At the HSE06@PBE level, Ga5Al3Se8 [P3m1] (+3% isotropic strain within the (0001) plane) shows a theoretical band gap of 1.24 eV.